Within DFT-PBEsol, CuAu [P4/mmm, no. 123] (fixed NiCu cell) is found to have an average nearest-neighbor distance of 2.466 angstrom and a mean distance between the gold site and the 12 closest atoms of 2.481 angstrom.

Pd₂AuAgLi₂O₄ [Pmm2, no. 25] (+2% equibiaxial strain in (100), other strain components zero) was studied in DFT-PBE, where its average nearest-neighbor distance equals 2.081 angstrom, its distance from silver to the closest atom in its first coordination shell equals 2.286 angstrom and its maximum distance from Ag to its first-shell neighbors equals 2.287 angstrom.

Within DFT-PBE, EuRu2GaAs [I4mm] (+1.5% biaxial strain in the (001) plane, other dimensions held) is found to have an average nearest-neighbor distance of 2.627 angstrom, a distance from ruthenium to the closest atom in its first coordination shell of 2.434 angstrom and a maximum distance from Ru to its first-shell neighbors of 2.495 angstrom.

Within DFT-PBE, BaTiO3 [Amm2] (-3% biaxial strain in the (001) plane, other dimensions held) is found to have an average nearest-neighbor distance of 2.054 angstrom, a distance from barium to the closest atom in its first coordination shell of 2.748 angstrom and a maximum distance from Ba to its first-shell neighbors of 3.040 angstrom.

MoTaTi₂Si₄ [Pmm2, no. 25] (+1.5% equibiaxial strain in (001), other strain components zero) was studied in DFT-PBE, where its average nearest-neighbor distance equals 2.653 angstrom, its distance from tantalum to the closest atom in its first coordination shell equals 2.698 angstrom and its maximum distance from Ta to its first-shell neighbors equals 3.077 angstrom.

Sn₂CdMgO₄ [Pm, no. 6] (fixed MgCdZn₂O₄ cell) was studied in DFT-PBEsol, where its average nearest-neighbor distance equals 1.975 angstrom and its mean distance between the tin site and the 4 closest atoms equals 2.137 angstrom.

Within DFT-r2SCAN, Ti₂ZrSr₃O₉ [P4/mmm, no. 123] (+2% equibiaxial strain in (110), other strain components zero) is found to have an average nearest-neighbor distance of 2.157 angstrom, a distance from titanium to the closest atom in its first coordination shell of 1.949 angstrom and a maximum distance from Ti to its first-shell neighbors of 2.026 angstrom.

pentlandite Co₉S₈ (+2.25% equibiaxial strain in (001), other strain components zero) was studied in DFT-PBE, where its average nearest-neighbor distance equals 2.170 angstrom, its distance from sulfur to the closest atom in its first coordination shell equals 2.130 angstrom and its maximum distance from S to its first-shell neighbors equals 2.427 angstrom.

Within DFT-PBEsol, PdPtSi₂ [Pmc2₁, no. 26] (+3% equibiaxial strain in (001), other strain components zero) is found to have an average nearest-neighbor distance of 2.444 angstrom, a distance from platinum to the closest atom in its first coordination shell of 2.428 angstrom and a maximum distance from Pt to its first-shell neighbors of 3.010 angstrom.

TiVO4 [Cmmm] (on the lattice of CrVO4) was studied in DFT-PBEsol, where its average nearest-neighbor distance equals 1.886 angstrom and its mean distance between the titanium site and the 6 closest atoms equals 1.916 angstrom.

Sn₂CdZn₃O₈ [Pm, no. 6] (uniaxial ε_[001] = -3.6%, ε_⊥ = 0) was studied in DFT-PBEsol, where its average nearest-neighbor distance equals 1.976 angstrom, its distance from cadmium to the closest atom in its first coordination shell equals 2.058 angstrom and its maximum distance from Cd to its first-shell neighbors equals 2.290 angstrom.

SnTiBa₂O₆ [Pmm2, no. 25] (uniaxial ε_[001] = +1.6%, ε_⊥ = 0) was studied in DFT-r2SCAN, where its average nearest-neighbor distance equals 2.144 angstrom, its distance from titanium to the closest atom in its first coordination shell equals 1.826 angstrom and its maximum distance from Ti to its first-shell neighbors equals 2.041 angstrom.

V₄CN₃ [Pm3̄m, no. 221] (fixed Ti₄CN₃ cell) was studied in DFT-PBE, where its average nearest-neighbor distance equals 2.134 angstrom and its mean distance between the vanadium site and the 6 closest atoms equals 2.134 angstrom.

Within DFT-PBE, NbTa₂HfC₄ [Cmmm, no. 65] (uniaxial ε_[100] = +3%, ε_⊥ = 0) is found to have an average nearest-neighbor distance of 2.255 angstrom, a distance from hafnium to the closest atom in its first coordination shell of 2.275 angstrom and a maximum distance from Hf to its first-shell neighbors of 2.309 angstrom.

In2Al4NAs5 [P3m1] (on the lattice of Ga2Al4NAs5) was studied in DFT-PBEsol, where its average nearest-neighbor distance equals 2.302 angstrom and its mean distance between the indium site and the 4 closest atoms equals 2.442 angstrom.

Within DFT-r2SCAN, a sheet of ZrSnP2Cl2 (on the lattice of ZrTiP2Cl2) is found to have an average nearest-neighbor distance of 2.406 angstrom, a thickness d from the bottommost to the topmost atom of 3.946 angstrom and a mean distance between the tin site and the 6 closest atoms of 3.186 angstrom.

Within DFT-PBEsol, GaIn₃P₄ [P4̄3m, no. 215] (uniaxial ε_[111] = -3%, ε_⊥ = 0) is found to have an average nearest-neighbor distance of 2.411 angstrom, a distance from gallium to the closest atom in its first coordination shell of 2.344 angstrom and a maximum distance from Ga to its first-shell neighbors of 2.367 angstrom.

GeSi₅C₅Sn [Pm, no. 6] (+2% equibiaxial strain in (001), other strain components zero) was studied in DFT-PBEsol, where its average nearest-neighbor distance equals 1.974 angstrom, its distance from germanium to the closest atom in its first coordination shell equals 2.230 angstrom and its maximum distance from Ge to its first-shell neighbors equals 2.488 angstrom.

Within DFT-PBEsol, Zr2TaCo2Si3 [Cmc21] (+1.6% biaxial strain in the (001) plane, other dimensions held) is found to have an average nearest-neighbor distance of 2.432 angstrom, a distance from zirconium to the closest atom in its first coordination shell of 2.634 angstrom and a maximum distance from Zr to its first-shell neighbors of 3.395 angstrom.

Within DFT-PBEsol, GeHfO₄ [F4̄3m, no. 216] (remark: doubtful) is found to have an average nearest-neighbor distance of 1.784 angstrom and an a-axis lattice constant of 8.514 angstrom.

Within DFT-PBEsol, Nb₃W [Pmma, no. 51] (fixed WMo₃ cell) is found to have an average nearest-neighbor distance of 2.700 angstrom and a mean distance between the niobium site and the 8 closest atoms of 2.722 angstrom.

PtCo2NiB4 [Pm] (-1.5% biaxial strain in the (100) plane, other dimensions held) was studied in DFT-r2SCAN, where its average nearest-neighbor distance equals 1.949 angstrom, its distance from nickel to the closest atom in its first coordination shell equals 2.069 angstrom and its maximum distance from Ni to its first-shell neighbors equals 2.194 angstrom.

Within DFT-PBEsol, PbSnGeSi [Pmm2, no. 25] (+3% equibiaxial strain in (001), other strain components zero) is found to have an average nearest-neighbor distance of 2.704 angstrom, a distance from lead to the closest atom in its first coordination shell of 2.724 angstrom and a maximum distance from Pb to its first-shell neighbors of 2.764 angstrom.

Within DFT-PBEsol, ZrHfSn₂O₆ [Fm3̄m, no. 225] (fixed Sn₂HfTiO₆ cell) is found to have an average nearest-neighbor distance of 2.158 angstrom and a mean distance between the zirconium site and the 6 closest atoms of 2.005 angstrom.

hcp Ru [P6₃/mmc, no. 194] (+2% equibiaxial strain in (0001), other strain components zero) was studied in DFT-PBEsol, where its average nearest-neighbor distance equals 2.649 angstrom, its distance from ruthenium to the closest atom in its first coordination shell equals 2.649 angstrom and its maximum distance from Ru to its first-shell neighbors equals 2.745 angstrom.

A sheet of InGaSSe (-0.75% biaxial strain in its plane) was studied in DFT-PBEsol, where its average nearest-neighbor distance equals 2.486 angstrom, its thickness d from the bottommost to the topmost atom equals 5.046 angstrom, its distance from gallium to the closest atom in its first coordination shell equals 2.386 angstrom and its maximum distance from Ga to its first-shell neighbors equals 2.606 angstrom.

Within PBE+D3(BJ), Ta4S3Se5 [Pm] (+1% biaxial strain in the (001) plane, other dimensions held) is found to have an average nearest-neighbor distance of 2.523 angstrom, a distance from sulfur to the closest atom in its first coordination shell of 2.459 angstrom and a maximum distance from S to its first-shell neighbors of 2.490 angstrom.

HfWSe₂Te₂ [P6̄m2, no. 187] (fixed WMoSe₂Te₂ cell) was studied in rev-vdW-DF2, where its average nearest-neighbor distance equals 2.678 angstrom and its mean distance between the hafnium site and the 6 closest atoms equals 2.634 angstrom.

Nb₂BAs [P6₃/mmc, no. 194] (fixed Nb₂CAs cell) was studied in DFT-r2SCAN, where its average nearest-neighbor distance equals 2.359 angstrom and its mean distance between the boron site and the 6 closest atoms equals 2.272 angstrom.

Within DFT-PBEsol, CuCo₂ [P3̄m1, no. 164] (+3% equibiaxial strain in (0001), other strain components zero) is found to have an average nearest-neighbor distance of 2.447 angstrom, a distance from cobalt to the closest atom in its first coordination shell of 2.402 angstrom and a maximum distance from Co to its first-shell neighbors of 2.563 angstrom.

CdSnS₂ [P6̄m2, no. 187] (fixed SnHgS₂ cell) was studied in rev-vdW-DF2, where its average nearest-neighbor distance equals 2.559 angstrom and its mean distance between the cadmium site and the 3 closest atoms equals 2.420 angstrom.

perovskite SnBaO₃ (uniaxial ε_[110] = +1.5%, ε_⊥ = 0) was studied in DFT-PBEsol, where its average nearest-neighbor distance equals 2.239 angstrom, its distance from oxygen to the closest atom in its first coordination shell equals 2.062 angstrom and its maximum distance from O to its first-shell neighbors equals 2.077 angstrom.